Q: What does DFT (PBE) give for CoNiSi2 (P2_1) (under uniaxial strain of +2% in the [001] direction)?
A: The DOS within ~0.2 eV of EF is 0.411 states/eV per atom, the strain energy Es is 2.523 meV/atom and the uniaxial stress (+ tensile, − compressive) is 3.742 GPa.